Calculated properties

* bimolecular oxidative-addition reaction between Ru(CO)₃(g) and HBr(g) producing RuHBr(CO)₃(g): ωB97M-V//ωB97X-D3(BJ) (remark: this method missed its lab check on transition metals' reaction enthalpies) enthalpy change of the reaction at 298 K -234.7 kJ mol⁻¹, reaction Gibbs energy Δ_rG at 100 °C and 1 bar -178.2 kJ mol⁻¹, reaction Gibbs energy Δ_rG at 200 °C and 1 bar -162.5 kJ mol⁻¹, reaction Gibbs energy Δ_rG at 300 °C and 1 bar -146.8 kJ mol⁻¹, reaction Gibbs energy Δ_rG at 400 °C and 1 bar -131.1 kJ mol⁻¹
* vapor-phase conversion of TaHCl₄ and SiH₄ into TaH₂Cl₃ and SiH₃Cl by exchange of ligands: CCSD(T)//ωB97X-D3(BJ) (remark: not checked against measurements) enthalpy change of the reaction at 298 K 60.4 kJ mol⁻¹
* reaction of SiCl₄ with HBr to form SiBrCl₃ and HCl in the gas phase: r2SCAN-D4//ωB97X-D3(BJ) enthalpy change of the reaction at 298 K 8.0 kJ mol⁻¹
* vapor-phase conversion of RuCl₄ and Zn(C₂H₅)₂ into Ru(C₂H₅)Cl₃ and Zn(C₂H₅)Cl by exchange of ligands: r2SCAN-D4//ωB97X-D3(BJ) (remark: not checked against measurements; a ground state's spin is unsure) enthalpy change of the reaction at 298 K -140.8 kJ mol⁻¹
* RuF₅ + (CH₃)₂NNH₂ → Ru(CH₃N(CH₃)NH)F₄ + HF (protonolysis, gas phase): r2SCAN-D4//ωB97X-D3(BJ) (remark: the same calculation in ωB97M-V missed its lab check on transition metals' reaction enthalpies; spin-contaminated; a ground state's spin is unsure) enthalpy change of the reaction at 298 K -158.5 kJ mol⁻¹
* gas-phase reaction Hf(MeCp)2(CH3)2 + cyclo[NHSiH2NHSiH2] → Hf(NHSiH2NHSiH2CH3)(MeCp)2(CH3), second reactant: a molecular model of a silazane ring of two Si; surface modeled: silicon nitride: PW6B95-D3(BJ)//ωB97X-D3(BJ) (remark: not checked against measurements; a structure keeps a stray imaginary mode) enthalpy change of the reaction at 298 K -155.5 kJ mol⁻¹
* gas-phase reaction MoH2Cp2 + Si(OCH3)(OSiH3)3 → MoH(CH3O)Cp2 + SiH(OSiH3)3, second reactant: a molecular model of a methoxy group; surface modeled: silica: PBE0-D3(BJ)//ωB97X-D3(BJ) (remark: not checked against measurements) enthalpy change of the reaction at 298 K 138.4 kJ mol⁻¹
* silyl-transfer reaction Ti(CH₃)Cl₃ + SiH₂Cl₂ → Ti(SiHCl₂)Cl₃ + CH₄ in the gas phase: r2SCAN-D4//ωB97X-D3(BJ) (remark: not checked against measurements) enthalpy change of the reaction at 298 K 3.3 kJ mol⁻¹
* reaction of Ni(dmap)2 with OH in the gas phase to form Ni(CH₃N(CH₂)CH₂CH(CH₃)O)(dmap) + H₂O, dmap: 1-dimethylamino-2-propoxide: ωB97M-V//ωB97X-D3(BJ) (ωB97X-V for some structures) (remark: this method missed its lab check on transition metals' reaction enthalpies; spin-contaminated) enthalpy change of the reaction at 298 K -108.2 kJ mol⁻¹, reaction Gibbs energy Δ_rG at 100 °C and 1 bar -120.0 kJ mol⁻¹, reaction Gibbs energy Δ_rG at 200 °C and 1 bar -122.7 kJ mol⁻¹, reaction Gibbs energy Δ_rG at 300 °C and 1 bar -125.4 kJ mol⁻¹, reaction Gibbs energy Δ_rG at 400 °C and 1 bar -128.0 kJ mol⁻¹
* reaction of SnCl₄ with CH₃SH to form Sn(CH₃S)Cl₃ and HCl in the gas phase: ωB97M-V//ωB97X-D3(BJ) enthalpy change of the reaction at 298 K 11.8 kJ mol⁻¹, reaction Gibbs energy Δ_rG at 100 °C and 1 bar 13.0 kJ mol⁻¹, reaction Gibbs energy Δ_rG at 200 °C and 1 bar 13.8 kJ mol⁻¹, reaction Gibbs energy Δ_rG at 300 °C and 1 bar 14.4 kJ mol⁻¹, reaction Gibbs energy Δ_rG at 400 °C and 1 bar 15.1 kJ mol⁻¹
* insertion BCl₃(g) + GeH₂(g) → BCl₂GeH₂Cl(g): PW6B95-D3(BJ)//ωB97X-D3(BJ) enthalpy change of the reaction at 298 K -142.2 kJ mol⁻¹
* reaction of TiBr₄ with CH₃CH₂OH to form Ti(CH₃CH₂O)Br₃ and HBr in the gas phase: r2SCAN-D4//ωB97X-D3(BJ) (remark: the same calculation in ωB97M-V missed its lab check on transition metals' reaction enthalpies) enthalpy change of the reaction at 298 K -22.0 kJ mol⁻¹